According to rVV10, ordered MoSe₁.₅Te₀.₅ (space group R3m, no. 160) has a mean electron effective mass of 0.78 m_e.
At the r2SCAN+D3(BJ) level, Br4 Ga1 Hg1 (space group P1̄, no. 2) shows a mean electron effective mass of 1.25 m_e.
According to r²SCAN, Au1 K3 Na2 O2 Te1 (space group P4̄m2, no. 115) (+2% equibiaxial strain in (001)) has a mean electron effective mass of 1.02 m_e.
According to GGA-PBEsol, Cd4GeSiO8 (space group P2/m) (+0.8% biaxial strain in the (010) plane) has a mean electron effective mass of 0.16 m_e.
According to GGA-PBEsol, Al1 Cu1 F4 (space group P4̄3m, no. 215) (under 2 GPa pressure) has a mean electron effective mass of 0.52 m_e.
At the GGA-PBEsol level, Ba1 Cd1 Na1 Sb1 (space group F4̄3m, no. 216) shows a mean electron effective mass of 0.16 m_e.
At the GGA-PBEsol level, W2Mo2SSe7 (space group P3m1) (+1% biaxial strain in the (0001) plane) shows a mean electron effective mass of 0.65 m_e.
According to SG4, CsY2TlTe4 (space group P-6m2) has a mean electron effective mass of 0.47 m_e.
At the HSE06+D3(BJ) level, C14H14Cl2N2OZn (space group P-1) (at 2 GPa) (remark: doubtful) shows a mean electron effective mass of 5.65 m_e.
At the PBEsol+D3(BJ) level, ordered Zn₀.₅Cd₀.₅S₀.₂₅Se₀.₂₅Te₀.₅ (space group Amm2, no. 38) (-2.4% biaxial strain parallel to (001), zero out-of-plane strain) shows a mean electron effective mass of 0.10 m_e.
According to r2SCAN+D3(BJ), oxygen (space group C2/m, no. 12) (under 3 GPa pressure) (remark: doubtful) has a mean electron effective mass of 1.38 m_e.
According to GGA-PBEsol, Ba2La2O5 (space group P21/c) (+1.5% biaxial strain in the (001) plane, other dimensions held) has a mean electron effective mass of 0.66 m_e.
According to DFT-LDA, C4H6Cl10Si4 (space group P-1) has a mean electron effective mass of 0.76 m_e.
According to r²SCAN, Ga7AlN8 (space group Cm) (at 4 GPa) has a mean electron effective mass of 0.21 m_e.
According to GGA-PBEsol, manganese sulfate (space group Cmcm, no. 63) ([010], [100] shear strain component = +3%) has a mean electron effective mass of 1.73 m_e.
At the PBEsol+D4 level, C₃H₃BrO₂ (space group Cmc2₁, no. 36) (under 3 GPa pressure) (remark: doubtful) shows a mean electron effective mass of 2.27 m_e.
At the mTASK level, C1 F1 N1 (space group Imm2, no. 44) (under 2 GPa pressure) shows a mean electron effective mass of 0.93 m_e.
According to GGA-PBEsol, Ba1 I6 K2 Sn1 (space group R3, no. 146) has a mean electron effective mass of 0.78 m_e.
According to TASK, disodium cyanamide (space group C2/m, no. 12) (-1% equibiaxial strain in (001)) has a mean electron effective mass of 0.64 m_e.
According to GGA-PBEsol, Ba2 Nb1 O6 Tl1 (space group R3̄, no. 148) (uniaxial [0001] strain of +1.6%) has a mean electron effective mass of 0.36 m_e.
At the HISS level, carbon dioxide phase III (under 4 GPa pressure) shows a mean electron effective mass of 1.16 m_e.
At the r²SCAN level, ordered BeS₀.₅Te₀.₅ (space group Pmc2₁, no. 26) (remark: doubtful) shows a mean electron effective mass of 0.38 m_e.
According to r²SCAN, germanium diselenide (space group Fdd2, no. 43) ([100], [010] shear strain component = +3.6%) has a mean electron effective mass of 1.11 m_e.
At the r²SCAN level, Cs5 Cu1 O2 Te1 (space group P4/mmm, no. 123) shows a mean electron effective mass of 0.56 m_e.
According to GGA-PBEsol, Cd2 Cu1 Ga1 S4 (space group I4̄2m, no. 121) has a mean electron effective mass of 0.10 m_e.
According to rVV10, C22H12Se4 (space group P-1) (on the lattice of C22H12S4) has a mean electron effective mass of 1.75 m_e.
According to GGA-PBEsol, Mg5HgS4Te2 (space group P3m1) has a mean electron effective mass of 0.18 m_e.
According to SCAN, Rb2Sb2TeSe3 (space group P1) has a mean electron effective mass of 0.49 m_e.
At the GGA-PBEsol level, Ge1 Hg1 Se4 Sr1 (space group Ama2, no. 40) (under 2 GPa pressure) shows a mean electron effective mass of 0.43 m_e.
At the GAM level, B1 N4 Sc3 (space group Imm2, no. 44) shows a mean electron effective mass of 0.46 m_e.
According to HSE, Cd3Be2Se4Te (space group R3m) has a mean electron effective mass of 0.15 m_e.
At the GGA-PBEsol level, ordered Cs₂Rb₂Zn₀.₅Hg₀.₅Bi₂ (space group C2/m, no. 12) shows a mean electron effective mass of 0.22 m_e.